Calculated properties

* InF3 (R-3c): HSE06 hybrid DFT static dielectric constant 5.5
* Li₃BO₃ (P6₃/m, hexagonal): r2SCAN+rVV10 static dielectric constant 4.3 [expt.: Li3BO3 (P21/c): static permittivity 5 (ceramic, microwave frequency, sintered at 600 C)]
* Al₂ScYC₂O₂ (R3̄m, rhombohedral): r2SCAN meta-GGA static dielectric constant 24.5
* Bi₃NaO₄Cl₂ (Amm2, orthorhombic): r2SCAN+rVV10 static dielectric constant 21.5
* PbRb₂F₆ (P3̄m1, trigonal): r2SCAN meta-GGA static dielectric constant 7.1
* CaCl₂O₄ (C2/m, monoclinic): r2SCAN+rVV10 static dielectric constant 7.3
* TlLuS₂O₈ (P3̄, trigonal): r2SCAN+rVV10 static dielectric constant 10.3
* BiLiCl₄ (P1̄, triclinic): r2SCAN+rVV10 static dielectric constant 15.2
* Na₃F₅ (P3̄m1, trigonal): r2SCAN meta-GGA static dielectric constant 5.6
* cristobalite-type BAsO₄: r2SCAN meta-GGA static dielectric constant 5.4
* AcOBr (P4/nmm, tetragonal): r2SCAN meta-GGA static dielectric constant 13.2
* HgCdO2 (C2/m): r2SCAN+D4 static dielectric constant 9.5